Calculated properties

crystal, space group, theory, result
RbPdHBr6, P-1, r2SCAN+rVV10, minimum H–Br interatomic distance 1.71 Å; minimum Pd–Br interatomic distance 2.48 Å; minimum Rb–Br interatomic distance 3.55 Å
ordered NbW2.5Mo2.5, C2/m, r²SCAN, elastic constant C11 490 GPa; elastic constant C12 168 GPa; elastic constant C13 169 GPa; elastic constant C22 439 GPa; elastic constant C23 222 GPa; elastic constant C33 439 GPa